Simulation summary

* F5 Fe1 Mn1 (Cmme, no. 67): r2SCAN+U heat of formation -2.73 eV atom⁻¹
* YZrIrO6 (Pna21): r²SCAN heat of formation -2.60 eV atom⁻¹
* In1 N4 Ta1 Zr1 (Pnma, no. 62): r²SCAN heat of formation -0.94 eV atom⁻¹
* Ba2 Mg1 Mo1 O6 (Fm3̄m, no. 225): r²SCAN heat of formation -2.89 eV atom⁻¹
* Hf1 Mn1 Sn2 (C2/m, no. 12): r²SCAN heat of formation -0.12 eV atom⁻¹
* Bi2 O3 S2 (Cmme, no. 67): r2SCAN+rVV10 heat of formation -0.84 eV atom⁻¹
* YCo4Al (Cccm): r²SCAN heat of formation -0.21 eV atom⁻¹
* In2 O7 W1 (P4/nmm, no. 129): r2SCAN+rVV10 heat of formation -1.56 eV atom⁻¹
* Cu1 Sr1 Ti1 (Imma, no. 74): r²SCAN heat of formation 0.34 eV atom⁻¹
* ordered In₀.₂₅Al₀.₇₅N (Pna2₁, no. 33): r²SCAN heat of formation -1.23 eV atom⁻¹
* Li4CoFeS4 (I222): r²SCAN heat of formation -1.04 eV atom⁻¹
* Ni4 Si1 Sr1 (C2/m, no. 12): r²SCAN heat of formation -0.20 eV atom⁻¹
* Ca1 O5 Sc2 Sr1 (P2₁/m, no. 11), NM calculation: r²SCAN heat of formation -3.51 eV atom⁻¹
* C2 Mo7 (Cmcm, no. 63): r²SCAN heat of formation 0.04 eV atom⁻¹
* Hg1 Li4 S3 (C2/m, no. 12): HSEsol heat of formation -1.14 eV atom⁻¹
* In2CrTe6 (P-1): r2SCAN+rVV10 heat of formation -0.26 eV atom⁻¹